First-principles data

Ti₃In [Pm3̄n], neutral Va_{Ti} center, 32-atom simulation cell
functional: HSE03
density of states within about 0.4 eV of the Fermi level: 1.006 states/eV per atom

FeSi-type PtAl, Si_{Pt} center, 12.5% Si doping
functional: optB88-vdW
density of states within about 0.4 eV of the Fermi level: 0.268 states/eV per atom

Ca₃Pt₃NiPd₂Ge₆ [F222]
functional: HSE06 hybrid DFT
density of states within about 0.4 eV of the Fermi level: 0.401 states/eV per atom

NbW₂MoS₈ [Imm2], neutral Va_{S} center (site 3 of 4), 24-atom simulation cell
functional: HISS
density of states within about 0.4 eV of the Fermi level: 0.201 states/eV per atom

V₇Ge [I4/mmm]
functional: HSE06 hybrid DFT
density of states within about 0.4 eV of the Fermi level: 0.828 states/eV per atom

NbIrCo₄ [F4̄3m], Mn_{Co} center, 1 out of 16
functional: r2SCAN meta-GGA
density of states within about 0.4 eV of the Fermi level: 0.885 states/eV per atom
spin polarisation near the Fermi level: -50.69 %
net spin moment of the cell: 29.64 μB
largest spin moment on one atom: 3.097 μB

NbIr [Pmma], vanadium replacing niobium (site 2 of 2), 1 out of 12
functional: r2SCAN meta-GGA
density of states within about 0.4 eV of the Fermi level: 0.833 states/eV per atom

La2Zn3Ga4Sn [C222]
functional: r2SCAN meta-GGA
density of states within about 0.4 eV of the Fermi level: 0.273 states/eV per atom